Computed values

compound	space group	system	theory	result
CdTe	F-43m	I substituting for Te at an intrinsic stacking fault (ISF) on (111), in the q = +1 charge state	r2SCAN	Bader charge of I at the site nearest the fault plane -0.50 e; nearest-neighbour distance of I at the site closest to the fault plane 3.097 angstrom; net atomic charge of I from Bader analysis, far from the fault -0.50 e; d_NN(I) far from the fault 3.095 angstrom
hydroxylated monoclinic HfO2(-111) surface (2.3 terminal OH/nm², 2.3 bridging OH/nm²)	-	I atom (bonded to C, and to Hf of the surface) of intact adsorbed EtI, areal coverage of 0.76 per square nanometer	r²SCAN on r²SCAN+rVV10 geometries	ground-state Bader charge of I -0.02 e; q_Bader(I) with the core hole (hole charge included) 0.44 e; extra electrons in the adsorbate's Bader volumes with the core hole relative to the ground state (overestimate of charge transfer) 0.16